Task: estimate the DFT (r2SCAN) result for MgZn4O5 (P3m1) (P3m1 order with 20% unlike pairs).
Answer: energy of formation -1.92 eV/atom

Q: What does DFT (PBE) give for Mg4ZnO5 (I4/m)?
A: The energy of formation is -2.45 eV/atom.

Q: What does MS2 give for orthorhombic VS (Pnma, No. 62) (remark: doubtful: it includes the strain energy of another functional's geometry)?
A: The energy of formation is -0.97 eV/atom.
As measured, VS (phase not stated) has a formation enthalpy of -45 kcal/mol (298 K).

Q: What does SCAN give for hexagonal CaHBr (P6$_3$/mmc, No. 194)?
A: The energy of formation is -1.53 eV/atom.